Compound; Space group; Method; Result
Mg3Pd4Zn4; I4/mmm; r2SCAN; "unscreened intraband plasma energy 6.63 eV; lowest principal unscreened plasma frequency 5.98 eV; energy of the lowest-lying plasmon 12.86 eV; −ε1/ε2 at 633 nm 2.0; solar-weighted absorptance of an optically thick sample 24 %; visible light transmission (VLT) through a 10 nm film 45 %"
LiGeF₅; C2/c; r2SCAN; ρ_calc 3.39 g/cm^3